W2TaAl3 in Cmmm by PBEsol => enthalpy of formation -0.07 eV atom⁻¹
KGaSn in P63/mmc by PET-MAD-S 1.6+D3(BJ) (machine-learned potential) => enthalpy of formation -0.29 eV atom⁻¹
ZrPdGe in F-43m, using the TiPdGe cell parameters by HSE06 => calculated direct gap Eg,dir 1.769 eV
Zr4InO2S in P-6m2 by r²SCAN+D3(BJ)-ATM => density of electronic states g(E) within roughly 0.2 eV on either side of the Fermi level 0.509 states/eV per atom
RuIrPbO6 in P312, pressurized to 8 GPa by optB88-vdW => calculated band gap 0.00 eV
MgLa2ZrO6 in R-3 by LDA (VWN) => CBM effective mass 2.29 mₑ
TiTa2Mo3 in P4/mmm by HSE06 => enthalpy of formation -0.11 eV atom⁻¹
BaYCuSe3 in Cmcm, biaxial ε∥ = -3%, (001) plane by PBEsol (remark: doubtful) => one-third of the trace of the high-frequency dielectric tensor 8.268, polarization-averaged long-wavelength refractive index 2.875
HfTiCN in I41md by r2SCAN => electron-phonon resistivity at 300 K 19.1 μΩ·cm
LiAuP2 in C2/m by HSE06 => enthalpy of formation -0.38 eV atom⁻¹
Cr6S in P-31m by GAM => density of electronic states g(E) within roughly 0.2 eV on either side of the Fermi level 1.177 states/eV per atom, G_VRH 78.78 GPa, polycrystalline Young's modulus (Hill) 209.3 GPa, single-crystal elastic constant C11 320.6 GPa, single-crystal elastic constant C12 146.8 GPa, single-crystal elastic constant C13 154.1 GPa
tetragonal FeCo by HISS => density of electronic states g(E) within roughly 0.4 eV on either side of the Fermi level 0.138 states/eV per atom, spin polarization ratio near the Fermi energy 73.57 %, highest Γ-point phonon frequency of the simulation cell 308.5 cm-1, highest spin magnetic moment among all atomic sites 3.413 Bohr magnetons; vs expt.: FeCo (CuZn type, Pm-3m): ordered moment = 3 μB (for Fe, ordered state)